DFT results

According to GGA-PBEsol, Zr3Ti3SiAs2 [P31m] has a DOS within ~0.4 eV of EF of 0.572 states/eV per atom. At the HSE level, a (001) slab of TaSn [P213] (8.1 Å film) shows a work function of 4.20 eV. At the SCAN level, the Sb_Sn defect in ordered Sn0.125Si0.875 [I-42m] (1 in 4) shows a calculated widest band gap in the vicinity of the Fermi level of 0.521 eV and a calculated energy of the lowest unoccupied state relative to the highest occupied state of 0.000 eV. At the HISS level, Zr2TiN2 [C2/m] shows a DOS within ~0.4 eV of EF of 0.278 states/eV per atom.